Simulation summary

- reaction Ru(PhEt)(chd)* → Ru(cyclo[C(CH2CH2)CHCHCHCHCH])(chd)* + H* on Ru(10-15) precovered with 5.9 NH per nm², 1.69 nm² cell, PhEt: ethylbenzene, chd: 1,3-cyclohexadiene: r2SCAN+rVV10//rev-vdW-DF2 (remark: the same calculation in rev-vdW-DF2 missed its lab check on clean surfaces' barriers; a bond is so stretched that an adsorbate may be little more than its pieces; the layer rearranges into a higher form than its reference, and a lower one may exist; an adsorbate's ring lies on the surface, and has nearly left its metal; it may split as it lands; the search may have missed a lower arrangement of the layer) activation barrier from the adsorbed reactant 0.92 eV
- rock-salt SrO supercell with 4 of its 16 Sr atoms replaced by Ba, one special quasirandom structure, stress-free: r2SCAN+rVV10 (remark: not checked against measurements) energy relative to 0.75 rock-salt SrO + 0.25 rock-salt BaO 44.7 meV per formula unit
- low-density a-InGaZnO4 model with ρ = 5.24 g·cm⁻³, O atom (of those within 4 Å) whose 1s level changes most at an O vacancy (charge +2): LAK with a full core hole on r2SCAN geometries (remark: such values missed their lab check; a learned potential made the glass; some sites aren't minima in HSE06; most sites include a lasting rearrangement of the glass) onset of the O K-edge absorption (where the cross-section reaches 0.25 Mb, with 1 eV broadening, calibrated to ZnO's measured peak, mean over 35 sites) 531.47 eV, onset of the O K-edge absorption (where the cross-section reaches 0.25 Mb, with 1 eV broadening, calibrated to ZnO's measured peak, lowest of 35 sites) 529.96 eV, onset of the O K-edge absorption (where the cross-section reaches 0.25 Mb, with 1 eV broadening, calibrated to ZnO's measured peak, highest of 35 sites) 532.33 eV, scatter (1σ) of the onset of the O K-edge absorption (over 35 sites) 0.61 eV, onset of the O K-edge absorption (where the cross-section reaches 0.25 Mb, with 1 eV broadening, calibrated to ZnO's measured peak, mean over the 3 sites where it's bonded to 1 Ga and 2 Zn) 531.25 eV, onset of the O K-edge absorption (where the cross-section reaches 0.25 Mb, with 1 eV broadening, calibrated to ZnO's measured peak, mean over the 3 sites where it's bonded to 2 In and 1 Ga) 531.40 eV
- initially bare GaAs(110), after adsorbing 11.8 Cl per nm², removal of one surface atom as GaCl3(g), 1.35 nm² cell: HSE06//r2SCAN+rVV10 (remark: not checked against measurements; a rebuilt layer, which a real surface needn't reach; an upper bound) removal energy (at the easiest site found, with any ligands taken from the surface) 0.42 eV
- the reaction Mo(CH2CHCH2)Cp(CO)2* → Mo(CH2CCH2)Cp(CO)2* + H* on Mo(321) precovered with 10.8 H per nm², 1.67 nm² cell: harmonic transition-state theory on r2SCAN+rVV10//rev-vdW-DF2 (remark: the same calculation in rev-vdW-DF2 missed its lab check on clean surfaces' barriers; an adsorbate's ring lies on the surface, and has nearly left its metal; the barrier may be too low, as DFT didn't follow the whole path; may be too fast, as any rise to the separated fragments isn't counted) log10 of the forward rate constant in s⁻¹ (200 °C) 11.3, log10 of the forward rate constant in s⁻¹ (300 °C) 11.7, log10 of the forward rate constant in s⁻¹ (400 °C) 12.0
- diffusion of cobalt in bulk copper: DFT-PBEsol (remark: the same calculation in r2SCAN missed its lab check) activation energy including any defect formation 2.36 eV
- a free-standing (100) film of 12 cation layers cut from tetragonal (P42/nmc) Hf0.5Zr0.5O2, indexed on a 3.6 × 3.6 × 5.2 Å cell, Hf and Zr in alternate planes, bare: PBEsol on r2SCAN+rVV10 geometries (remark: not checked against measurements) surface energy (mean of both faces) 1.28 J/m2, magnitude of the difference between its faces' vacuum levels 0.01 eV
- aluminum nitride, Ti(Al)–Zn(Al), ground-state configuration in each charge state: DD-r2SCAN (remark: not checked against measurements) transition level above valence band (+1/0) 0.87 eV, pressure coefficient of the transition level's height above the valence band (+1/0) -4 meV/GPa, pressure coefficient of the transition level's depth below the conduction band (+1/0) 48 meV/GPa
- amorphous In-Ga-Zn oxide (In:Ga:Zn = 1:1:2), Zn atom (bonded to 4 O; 1.88 Å from the defect) at an O vacancy (charge +2; the missing O was bonded to 4 Zn; nearest metals Zn at 1.9 Å, Zn at 2.2 Å, Zn at 2.4 Å, Zn at 2.7 Å and Zn at 2.9 Å): DFT-r2SCAN (remark: not checked against measurements; a learned potential made the glass; without the cell's charged background, about 0.2 eV higher per unit of positive charge; with the core hole its sign may differ) initial-state Zn 1s binding-energy shift (relative to its element's mean in the defect-free film) 0.35 eV, initial-state Zn 1s binding-energy shift (relative to the same atom without the defect) 0.67 eV
- the aqueous cleavage of the Si-N bond of Si(NHSiH3)2(OH)-NHSiH3 (a cluster model of silicon nitride) by acetic acid, 3 further explicit waters, etchant at 1 mol/L, associative path: ωB97M-V/SMD//B3LYP-D4 (remark: this method missed its lab check; ωB97M-V's Si-N barriers are far below those from measured etch rates) gas-phase electronic part of the Gibbs energy barrier at 25 °C 17.3 kJ/mol, continuum solvation part of the Gibbs energy barrier at 25 °C -33.2 kJ/mol, zero-point part of the Gibbs energy barrier at 25 °C 12.5 kJ/mol, thermal enthalpy part of the Gibbs energy barrier at 25 °C -2.3 kJ/mol, entropic (-TΔS) part of the Gibbs energy barrier at 25 °C 60.4 kJ/mol
- amorphous Al2O3 with 7.2 OH per nm², band of the bend of OH bonded to two Al (the 3rd highest in wavenumber of 4 such; one mode per cell) at the reacting site after the step O-H* + HfCl4 → O-HfCl3* + HCl, 1.1 nm² cell: rev-vdW-DF2 (remark: not checked against measurements; one small patch, and a learned potential made the glass; other bonds also changed, which the equation doesn't show; the product may have lower forms) infrared intensity (per cell, field normal to the surface) 31 km/mol
- interstitial hydrogen close to the interface of o-HfO2(100) with amorphous Al2O3, 0.2 Å into the amorphous Al2O3 from interface 1, bonded to 1 O at charge +1, bonded to 2 Al at charge -1, Fermi level at the VBM of orthorhombic HfO2, against H2 molecules: DFT-HSE06 (remark: one site in one model; not checked against measurements) formation energy (charge +1) -3.11 eV
- Nb at the Cu/TiN coincidence phase boundary with (111) planes facing each other and Ti-terminated TiN, substituting for Cu 1.1 Å from the interface plane, one solute atom per 0.66 nm², matched at 4:3 surface cells, rotated by 30°, TiN strained by -2.4% and -2.4%: DFT-r2SCAN (remark: not checked against measurements; an idealized interface, with no sites tried inside the TiN) segregation energy from a substitutional site in bulk Cu (negative if bound) -0.19 eV
- amorphous oxide of In and Zn in the atomic ratio 5:1, O atom (neighbours In at 2.13 Å (which has 5 O), In at 2.16 Å (5 O), In at 2.20 Å (6 O), In at 2.42 Å (6 O); 3.38 Å from the defect) at an O vacancy holding two H (charge 0; as two H on metals; the missing O was bonded to 2 In and 1 Zn; nearest metals Zn at 2.0 Å, In at 2.2 Å, In at 2.5 Å, Zn at 2.7 Å and In at 3.5 Å): DFT-r2SCAN (remark: such values missed their lab check; a learned potential made the glass; includes a lasting rearrangement of the glass) quadrupole coupling C_Q of ¹⁷O -1.92 MHz, field-gradient asymmetry η 0.63
- abstraction reaction WBr5 + GeH3 → WBr4 + GeH3Br in the gas phase: CCSD(T)//ωB97X-D3(BJ) (remark: the same calculation in ωB97M-V missed its lab check on transition metals' reaction enthalpies; strong spin-orbit coupling is left out) reaction enthalpy at 298 K -162.9 kJ/mol
- decomposition of surface-bound CH3CH2OH to surface-bound CH3CH2O and H on Ir(111) with 7.8 coadsorbed CO per nm², slab cell with a surface area of 1.03 nm²: r2SCAN+rVV10//rev-vdW-DF2 (remark: the same calculation in rev-vdW-DF2 missed its lab check on clean surfaces' barriers; the layer rearranges into a higher form than its reference, and a lower one may exist) activation barrier from the adsorbed reactant 0.80 eV, reverse activation barrier from the separately adsorbed products 0.64 eV, energy of the transition state less that on the clean surface, both relative to the gas 0.22 eV
- α-quartz silica in P3221, trigonal, Mg(Si)–Li(i), charge +1, spin 1, about C2 symmetry, nucleus: Si with 4 O at 1.60 to 1.64 Å, 3.3 Å from the atom with the most spin, mean of 2 alike: DD-PBE0 on HSE06 geometries (remark: the ground state is unsure; the isotropic part lacks core polarization) isotropic ²⁹Si hyperfine coupling a 0.53 MHz, axial ²⁹Si hyperfine coupling b (A∥ = a + 2b) -0.26 MHz
- gas-phase ion-pair formation e⁻ + ZnMePh → ZnMe⁺ + Ph⁻ + e⁻: CCSD(T)//ωB97X-D3(BJ) (remark: not checked against measurements) thermochemical threshold energy at 0 K 9.88 eV
- diamond cubic Si in Fd-3m, Pt on Si's site next to Sn on Si's site, charge -1, spin 1/2, about C1 symmetry, nucleus: Si with 4 Si at 2.31 to 2.36 Å, 3.88 Å from the atom with the most spin: r2SCAN on HSE06 geometries (remark: sensitive to the k-mesh) net spin on the atom (in its Voronoi cell) 0.021 electrons
- Si30B8O72 glass (a borosilicate with cation ratio B:Si = 4:15), reaction Si-O + H2 → Si-H + H-O of one molecule with one Si-O bond, for one representative 1.63 Å Si–O bond, attacked Si coordinated by 4 O, leaving O by 2 Si, Si–O–Si angle 124°: r2SCAN on r2SCAN+rVV10 geometries (remark: the same calculation in r2SCAN+rVV10 missed its lab check on reaction energies; the glass is a bond-switching model) reaction energy (from the free gas and the empty glass, negative if favourable) 1.46 eV
- Ta4N5 in I4/m, tetragonal, point defect Ge(N), lowest-energy inequivalent site, rich limits bounded by the elemental phases or spontaneous vacancy formation, competing compounds not considered: PBEsol on r2SCAN geometries (remark: not checked against measurements) solution energy (Ta-rich, Ge from bulk Ge) 3.16 eV, solution energy (N-rich, Ge from bulk Ge) 5.42 eV
- gas-phase reaction In(CH3O)(CH3)2 + CH3OH → In(CH3O)2(CH3) + CH4: CCSD(T)//ωB97X-D3(BJ) reaction enthalpy at 298 K -48.6 kJ/mol
- monoclinic gallium(III) oxide, In(Ga)–O(i), -1 charge state, spin-1/2, at the Ga site with 6 O neighbors at an average distance of 2.00 Å, near-C1 symmetry: DD-PBE0 on HSE06 geometries (remark: this charge is never the stable one) net spin on all the Ga atoms -0.02 electrons, net spin on all the In atoms -0.01 electrons, net spin on all the O atoms 1.03 electrons
- Co substituting for Al at the Σ5 (210)[001] symmetric tilt grain boundary in RuAl with the CsCl structure, 1.19 nm² per solute atom: RPBE (remark: not checked against measurements) segregation energy from a substitutional site in bulk RuAl (negative if bound) (most stable site) -0.25 eV